Computed values

crystal & symmetry & case & theory & remark & result \\
\hline
Ba$_{2}$LiScO$_{4}$ & P4/mmm & - & rigid-ion Morse (force field) & - & volume 18.0 Å³/atom \\
Sn2SbNbO6 & Pmm2 & - & GGA-PBE & doubtful: it includes the strain energy of another functional's geometry & formation energy -1.39 eV/atom \\
Na$_{2}$V$_{3}$Cl$_{8}$ & R-3m & - & GGA-PBEsol & not the ground state; doubtful & hole mass (harmonic mean over directions) 7.725 m_e \\
Rh2NiCu & Cm & +1.5% uniaxial strain along [100], other dimensions held & GGA-PBE & - & density of states within about 0.2 eV of the Fermi level 1.497 states/eV per atom; mean Fermi velocity 2.053 10⁵ m/s \\